With DFT (r2SCAN), we obtain for a Zn atom (bonded to 4 O; 3.88 Å from the defect) at interstitial H (charge +1; as a hydroxyl; nearest metals Ga at 2.5 Å, Zn at 2.6 Å, Zn at 2.9 Å, Zn at 2.9 Å and Zn at 3.0 Å) in amorphous ternary oxide containing gallium and zinc in a mole ratio of 1 to 5 (remark: not checked against measurements; a learned potential made the glass; without the cell's charged background, about 0.2 eV higher per unit of positive charge; with the core hole its sign may differ) an initial-state Zn 1s core-level binding energy shift relative to the Zn average in the defect-free film of 0.14 eV and an initial-state Zn 1s core-level shift (CLS) from the same atom's binding energy in the pristine structure of 0.01 eV.
Calculations on a Zn atom (bonded to 4 O; 2.82 Å from the defect) at an O vacancy holding two H (charge 0; as two H on metals; the missing O was bonded to 1 Ga and 2 Zn; nearest metals Ga at 1.8 Å, Zn at 2.0 Å, Zn at 2.1 Å, Zn at 2.8 Å and Zn at 3.7 Å) in amorphous ternary oxide containing gallium and zinc in a mole ratio of 1 to 1 with DFT (r2SCAN) (remark: not checked against measurements; a learned potential made the glass; with the core hole its sign may differ) yield an initial-state Zn 1s core-level binding energy shift relative to the Zn average in the defect-free film of 0.38 eV and an initial-state Zn 1s core-level shift (CLS) from the same atom's binding energy in the pristine structure of 0.28 eV.